DFT results

Formula & Symmetry & Case & Method & Remark & Result \\
\hline
trigonal BaSi2 & P-3m1 & Sr substituting for Ba, 1 in 9 & GGA-PBE & - & density of states within about 0.4 eV of the Fermi level 0.321 states/eV per atom \\
Co2 Hf1 Si2 & I4/mmm, #139 & - & GGA-PBE & - & density of states within about 0.4 eV of the Fermi level 0.582 states/eV per atom \\
Bi1 Ga1 & P4/nmm, #129 & - & GGA-PBEsol & - & density of states within about 0.4 eV of the Fermi level 0.345 states/eV per atom \\
C15 ZrV$_{2}$ & - & Hf incorporated on the Zr sublattice, 1 in 8 & GGA-PBEsol & - & density of states within about 0.4 eV of the Fermi level 1.816 states/eV per atom \\
Ta2Nb3N5 & P-6m2 & neutral N vacancy (site 1 of 3), 40-atom cell & r²SCAN+D3(BJ)-ATM & - & density of states within about 0.4 eV of the Fermi level 0.161 states/eV per atom \\
Al3 S4 & I4$_{1}$/amd, #141 & Pb incorporated on the Al sublattice (6-fold site), 1 in 12 & r²SCAN & - & density of states within about 0.4 eV of the Fermi level 0.205 states/eV per atom \\
TaMoCN & P3m1 & - & r²SCAN & - & density of states within about 0.4 eV of the Fermi level 0.302 states/eV per atom \\
ordered Hf$_{0.25}$Ti$_{0.75}$N & P4/mmm, #123 & C incorporated on the N sublattice (next to 6 Ti), 6.25% C & GGA-PBE & - & density of states within about 0.4 eV of the Fermi level 0.404 states/eV per atom \\
Re1 S8 W3 & Pmm2, #25 & Cl incorporated on the S sublattice (site 4 of 4), 12.5% Cl & PBE+D3(BJ) & - & density of states within about 0.4 eV of the Fermi level 0.186 states/eV per atom \\
ordered Ta$_{0.5}$Nb$_{0.5}$N & P$\bar{6}$, #174 & - & revPBE & - & density of states within about 0.4 eV of the Fermi level 0.116 states/eV per atom \\
cuprostibite (Cu$_{2}$Sb) & - & - & r²SCAN+SOC & - & density of states within about 0.4 eV of the Fermi level 0.281 states/eV per atom \\
Fe1 Ni6 Pt1 & P4/mmm, #123 & Al incorporated on the Pt sublattice, 1 in 4 & GGA-PBEsol & - & density of states within about 0.4 eV of the Fermi level 1.131 states/eV per atom; spin polarisation near the Fermi level -45.85 %; net spin moment of the cell 25.19 μB; largest spin moment on one atom 2.835 μB \\
rhombohedral Sb & - & - & r²SCAN & - & density of states within about 0.4 eV of the Fermi level 0.176 states/eV per atom \\
TiTaRu2 & Fm-3m & - & GGA-PBE & doubtful & density of states within about 0.4 eV of the Fermi level 0.809 states/eV per atom \\
tetragonal Fe$_{2}$As & P4/nmm, #129 & neutral As vacancy defect, 24-atom cell & BLYP & - & density of states within about 0.4 eV of the Fermi level 0.915 states/eV per atom; spin polarisation near the Fermi level -43.63 %; net spin moment of the cell 30.02 μB; largest spin moment on one atom 2.618 μB \\
C1 Hf5 N4 & I4/m, #87 & - & GGA-PBEsol & - & density of states within about 0.4 eV of the Fermi level 0.277 states/eV per atom \\